DFT results

GeBi$_2$Te$_4$ (space group R3m), $\mathrm{Li_{i}}$[0], 28-atom cell, from the pure elements / PET-OMat-S (machine-learned potential) (remark: doubtful: it includes the strain energy of another functional's geometry) / defect formation energy -1.06 eV
beta-RuP4 (space group P-1) / DFT (LDA) / calculated smallest direct gap 1.315 eV; vs experiment: band gap = 0.64 eV (h, triclinic, powder, 400 to 550 K, thermal gap, twice the resistivity activation energy, resistivity vs temperature)
SrPbBr2I2 (space group C2/m), sheet, 2 layers / PET-OMAD-S+D3(BJ) (machine-learned potential) / cleavage energy 0.28 J/m2
nickel monoaluminide (NiAl), (110) surface slab, about 8 Å thick, with Ti for the outermost Al / DFT (PBEsol) / mean distance to the nearest neighbour 2.456 Å / height between the outermost atoms 6.459 Å / distance from a replaced site to the nearest atom of the rest of the film 2.500 Å
W$_3$Nb$_2$ (space group Fmmm) / PET-MAD-S 1.6 (machine-learned potential) (remark: without LO-TO splitting) / top optical phonon 188 cm-1
ScInO$_3$ (space group C2/m) / DFT (PBEsol) / volume 12.6 Å³/atom
PbZrSi$_3$Ge$_5$ (space group Imm2) / DFT (r2SCAN) / calculated band gap 0.00 eV
Sc2Co2SnSi (space group Fmm2) / DFT (PBEsol) / density of states within about 0.4 eV of the Fermi level 0.889 states/eV per atom / largest spin moment on one atom 0.000 μB
AgAuF4 (space group I4/mcm), neutral F vacancy, 24-atom cell / DFT (PBEsol) / calculated widest gap near the Fermi level 0.436 eV / calculated gap between filled and empty levels 0.072 eV
SrBaPbF6 (space group P3m1) / GLLB-SC / calculated band gap 8.06 eV
α-quartz GeO2 (space group P3121), (0001) surface, 9.5 Å film / DFT (LDA) / electron affinity 5.07 eV
ZrHfSr$_2$O$_6$ (space group P4/mbm) / DFT (PBEsol) / mean electron mass 0.67 m_e